First-principles data

[r2SCAN] PtSi2Zr2 in Immm, no. 71, (100) face, 5.7 Å slab: ⟨d_NN⟩ = 2.535 Å, slab thickness d between the centres of the outermost atoms = 3.864 Å, smallest interatomic separation = 2.323 Å